Formula & Case & Functional & Remark & Result \\
\hline
amorphous oxide of In and Zn in the atomic ratio 2:1 & O atom (bonded to 2 In and 2 Zn at 1.94 to 2.24 Å) (the higher in coupling of 2 such), pristine, quenched model 7 & LAK on r2SCAN geometries & such values missed their lab check; a learned potential made the glass & quadrupole coupling C_Q of ¹⁷O -1.86 MHz \\
InGaZnO$_4$ quenched into the amorphous state at 3 K ps⁻¹ & O atom (bonded to 2 Ga and 1 Zn at 1.80 to 2.00 Å), pristine, quenched model 6 & LAK on r2SCAN geometries & such values missed their lab check; a learned potential made the glass & quadrupole coupling C_Q of ¹⁷O 5.10 MHz \\
amorphous In-Ga-Zn oxide (In:Ga:Zn = 2:1:3) & O atom (bonded to 2 In and 1 Ga; to 3 In and 1 Ga without the defect; 3.93 Å from the defect) at interstitial H (charge -1; as a hydroxyl; nearest metals Zn at 2.5 Å, In at 2.7 Å, Zn at 2.7 Å, Zn at 2.8 Å and In at 3.1 Å) & LAK on r2SCAN geometries & such values missed their lab check; a learned potential made the glass; metals trap two of the electrons, and in HSE06 such forms are almost never as stable as charge +1; includes a lasting rearrangement of the glass & quadrupole coupling C_Q of ¹⁷O 4.22 MHz \\
amorphous oxide of Ga and Zn in the atomic ratio 5:1 & O atom (bonded to 3 Ga; 2.62 Å from the defect) at interstitial H (charge +1; as a hydroxyl; nearest metals Ga at 2.3 Å, Ga at 2.5 Å, Zn at 2.6 Å, Ga at 2.6 Å and Zn at 3.1 Å) & LAK on r2SCAN geometries & such values missed their lab check; a learned potential made the glass & quadrupole coupling C_Q of ¹⁷O 5.99 MHz \\
amorphous oxide of In and Ga in the atomic ratio 1:5 & O atom (bonded to 1 In and 2 Ga at 1.86 to 2.12 Å), pristine, quenched model 7 & r2SCAN with semicore states & such values missed their lab check; a learned potential made the glass & quadrupole coupling C_Q of ¹⁷O 4.56 MHz \\
amorphous Ga$_2$O$_3$ (a-Ga$_2$O$_3$) & O atom (bonded to 3 Ga; 1.85 Å from the defect) at an O vacancy (charge +2; the missing O was bonded to 3 Ga; nearest metals Ga at 1.6 Å, Ga at 2.5 Å, Ga at 2.7 Å, Ga at 3.2 Å and Ga at 3.3 Å) & DFT (r2SCAN) & such values missed their lab check; a learned potential made the glass & quadrupole coupling C_Q of ¹⁷O 7.77 MHz; field-gradient asymmetry η 0.38 \\
amorphous In-Ga-Zn-O (In:Ga:Zn = 10:1:1) & O atom (bonded to 2 In and 1 Zn; to 3 In and 1 Zn without the defect; 3.50 Å from the defect) at an O vacancy (charge +2; the missing O was bonded to 2 In and 2 Zn; nearest metals Zn at 2.2 Å, In at 2.3 Å, In at 2.5 Å, Zn at 2.5 Å and In at 3.4 Å) & LAK on r2SCAN geometries & such values missed their lab check; a learned potential made the glass & quadrupole coupling C_Q of ¹⁷O 3.64 MHz \\
amorphous In-Ga-Zn-O (In:Ga:Zn = 3:1:2) & O atom (bonded to 1 In, 1 Ga and 1 Zn; 3.35 Å from the defect) at interstitial H (charge +1; as a hydroxyl; nearest metals In at 2.5 Å, Ga at 2.5 Å, In at 2.6 Å, In at 2.7 Å and Zn at 2.8 Å) & DFT (r2SCAN) & such values missed their lab check; a learned potential made the glass & quadrupole coupling C_Q of ¹⁷O 4.67 MHz; field-gradient asymmetry η 0.46 \\
amorphous In-Ga-Zn-O (In:Ga:Zn = 2:3:1) & O atom (bonded to 2 In and 1 Ga at 1.86 to 2.14 Å) (the 2nd highest in coupling of 3 such), pristine, quenched model 3 & r2SCAN with semicore states & such values missed their lab check; a learned potential made the glass & quadrupole coupling C_Q of ¹⁷O 4.39 MHz \\
amorphous In-Ga-Zn-O (In:Ga:Zn = 3:2:1) & O atom (bonded to 2 In, 1 Ga and 1 Zn; 3.19 Å from the defect) at an O vacancy (charge 0; the missing O was bonded to 1 In, 2 Ga and 1 Zn; nearest metals Ga at 1.8 Å, In at 1.8 Å, Zn at 2.5 Å, Ga at 2.5 Å and Ga at 3.5 Å) & DFT (r2SCAN) & such values missed their lab check; a learned potential made the glass & quadrupole coupling C_Q of ¹⁷O 2.49 MHz; field-gradient asymmetry η 0.65 \\
amorphous Ga-Zn oxide (Ga:Zn = 1:1) & O atom (bonded to 2 Ga and 2 Zn; 3.40 Å from the defect) at interstitial H (charge -1; as a hydroxyl; nearest metals Zn at 2.4 Å, Ga at 2.5 Å, Ga at 2.6 Å, Zn at 2.7 Å and Ga at 3.0 Å) & DFT (r2SCAN) & such values missed their lab check; a learned potential made the glass; metals trap two of the electrons; includes a lasting rearrangement of the glass & quadrupole coupling C_Q of ¹⁷O 2.14 MHz; field-gradient asymmetry η 0.87 \\
amorphous In-Ga oxide (In:Ga = 1:2) & O atom (bonded to 3 Ga; 2.90 Å from the defect) at an O vacancy (charge 0; the missing O was bonded to 3 Ga; nearest metals Ga at 1.6 Å, Ga at 1.7 Å, Ga at 2.3 Å, Ga at 2.9 Å and Ga at 3.1 Å) & HSE06 on r2SCAN geometries & such values missed their lab check; a learned potential made the glass & quadrupole coupling C_Q of ¹⁷O 5.74 MHz \\
amorphous oxide of In and Zn in the atomic ratio 5:1 & O atom (bonded to 3 In and 1 Zn; 2.65 Å from the defect) at an O vacancy with one H 4.1 Å away (charge +1; as H on metal; the missing O was bonded to 4 In; the metals nearest to the vacant site are In at 2.2 Å, In at 2.3 Å, In at 2.5 Å, In at 2.7 Å and Zn at 2.9 Å) & DFT (r2SCAN) & such values missed their lab check; a learned potential made the glass & quadrupole coupling C_Q of ¹⁷O -1.89 MHz; field-gradient asymmetry η 0.85 \\
amorphous oxide of In and Ga in the atomic ratio 3:1 & O atom (bonded to 4 In; 2.63 Å from the defect) at an O vacancy holding two H (charge +2; as one H on metal and a hydroxyl; the missing O was bonded to 3 In and 1 Ga; nearest metals In at 2.1 Å, Ga at 2.2 Å, In at 2.2 Å, In at 2.5 Å and In at 3.4 Å) & HSE06 on r2SCAN geometries & such values missed their lab check; a learned potential made the glass & quadrupole coupling C_Q of ¹⁷O -3.04 MHz \\
amorphous oxide of Ga and Zn in the atomic ratio 1:5 & O atom (bonded to 2 Ga and 1 Zn at 1.84 to 1.88 Å), pristine, quenched model 4 & r2SCAN with semicore states & such values missed their lab check; a learned potential made the glass & quadrupole coupling C_Q of ¹⁷O 4.85 MHz \\
amorphous In-Ga-Zn-O (In:Ga:Zn = 1:1:4) & O atom (bonded to 1 Ga and 3 Zn; 2.85 Å from the defect) at an O vacancy with one H 3.4 Å away (charge -1; as H on metal; the missing O was bonded to 1 Ga and 2 Zn; the metals nearest to the vacant site are Zn at 1.6 Å, Zn at 1.7 Å, Zn at 2.1 Å, Zn at 2.2 Å and Zn at 3.3 Å) & LAK on r2SCAN geometries & such values missed their lab check; a learned potential made the glass; it may ionize in a larger cell; metals trap two of the electrons, and in HSE06 such forms are almost never as stable as charge +1; includes a lasting rearrangement of the glass & quadrupole coupling C_Q of ¹⁷O 2.28 MHz \\